Simulation summary

ordered Mg$_{0.5}$Hg$_{0.5}$Se (space group No. 31) | r2SCAN+rVV10 | calculated min. direct gap (incl. SOC) 0.84 eV
iridium diselenide (space group No. 62) | HSE06 + SOC | 300 K intrinsic carrier concentration 4.2e+20 per cm³ | 600 K intrinsic carrier concentration 5.4e+20 per cm³ | 900 K intrinsic carrier concentration 7e+20 per cm³
Nd$_{3}$NiAlS$_{7}$ (space group No. 173) | DFT (r2SCAN) | square root of the per-axis mean-square displacement (MSD) of Nd at 298 K 0.091 Å | square root of the per-axis mean-square displacement (MSD) of Ni at 298 K 0.095 Å | square root of the per-axis mean-square displacement (MSD) of Al at 298 K 0.089 Å | square root of the per-axis mean-square displacement (MSD) of S at 298 K 0.092 Å
Cs$_{4}$Zn$_{3}$F$_{10}$ (space group No. 64) | DFT (r2SCAN) | vibrational Helmholtz free energy at 50 K 34 meV per atom | vibrational Helmholtz free energy at 100 K 29 meV per atom | vibrational Helmholtz free energy at 200 K 9 meV per atom | vibrational Helmholtz free energy at 298 K -22 meV per atom | vibrational Helmholtz free energy at 600 K -157 meV per atom | vibrational Helmholtz free energy at 1000 K -396 meV per atom
SrWN3 (space group P1), at 300 K | DFT (r2SCAN) | ω at 50% κ$_{ph}$ accumulation 64 cm^-1 | ω at 90% κ$_{ph}$ accumulation 143 cm^-1
Sr$_{3}$SnSe$_{4}$ (space group No. 25), 300 K | r2SCAN+rVV10 | frequency at 50% cumulative lattice thermal conductivity for 100 nm grains 79 cm^-1 | frequency at 90% cumulative lattice thermal conductivity for 100 nm grains 138 cm^-1
Au2Si2Sm (space group I4/mmm) | DFT (r2SCAN) | phonon energy at which the cumulative resistivity at 77 K reaches 50% of its total 8.7 meV
Te$_{2}$SO$_{7}$ (space group No. 31) | r2SCAN+rVV10 | shortest S–O distance 1.46 Å | shortest Te–O distance 1.93 Å